Simulation summary

[rev-vdW-DF2//r²SCAN+rVV10] bare amorphous HfO₂ substrate, reaction Hf(NMe2)4 → Hf(NMe2)3* + NMe2* (Hf(NMe2)4 = tetrakis(dimethylamido)hafnium) at a full inhibitor layer of butanethiol (bound by BuSH → C4H9S* + H*; 0.8 per nm²), slab cell with a surface area of 1.19 nm² (remark: not checked against measurements; one patch of a glass that a learned potential made): energy of the adsorbed products relative to the separated reactants = -1.88 eV
[transition-state theory on r²SCAN+rVV10] pristine Pt(111), H2O adsorbed on a full inhibitor layer of pyridine (bound by pyridine → C5H4N* + ½ H2; 4.2 per nm²), slab cell with a surface area of 1.67 nm² (remark: this method missed its lab check on layers' densities and losses): Arrhenius activation energy of molecular desorption at 250 °C = 0.21 eV, log10 of the pre-exponential factor for molecular desorption in s⁻¹ at 250 °C = 14.5, decadic logarithm of the molecular desorption rate constant in s⁻¹ at 150 °C = 12.0, decadic logarithm of the molecular desorption rate constant in s⁻¹ at 250 °C = 12.5, decadic logarithm of the molecular desorption rate constant in s⁻¹ at 350 °C = 12.8, decadic logarithm of the molecular desorption rate constant in s⁻¹ at 450 °C = 13.0
[transition-state theory on r²SCAN+rVV10] pristine W(110), reaction HfCp2Cl2 → C10H9Cl2Hf* + H* (by C-H scission; HfCp2Cl2 = dichlorobis(cyclopentadienyl)hafnium) at a full inhibitor layer of butanethiol (bound by BuSH → C4H9S* + ½ H2; 6.1 per nm²), 1.48 nm² slab cell, gas phase at 10 Pa (remark: not checked against measurements; from a constrained structure, not a true saddle; the final products' energy is unknown; the inhibitors move aside, over an unknown barrier; with estimated vibrations): log10 of the net rate per site in s⁻¹ at 150 °C, ignoring competing reactions = -77.3, log10 of the net rate per site in s⁻¹ at 250 °C, ignoring competing reactions = -62.9, log10 of the net rate per site in s⁻¹ at 350 °C, ignoring competing reactions = -53.1
[transition-state theory on HSE06-D3(BJ)//r²SCAN+rVV10] methylated amorphous SiO₂ as a model for SiOCH, with 2.8 Si–CH₃ nm⁻² and 1.4 OH nm⁻², reaction O-H* + Cu(dmap)2 → O-Cu(dmap)* + Hdmap (Cu(dmap)2 = bis(1-dimethylamino-2-propoxo)copper) at a full inhibitor layer of (dimethylamino)trimethylsilane (bound by SiMe3(NMe2) + H* → SiC3H9* + C2H7N; 0.7 per nm²), 1.45 nm² slab cell, gas phase at 10 Pa (remark: not checked against measurements; one patch of a glass that a learned potential made; the slab may have a lower form; with estimated vibrations): log10 of the net rate per site in s⁻¹ at 150 °C, ignoring competing reactions = -1.4, log10 of the net rate per site in s⁻¹ at 250 °C, ignoring competing reactions = -0.4, log10 of the net rate per site in s⁻¹ at 350 °C, ignoring competing reactions = -0.4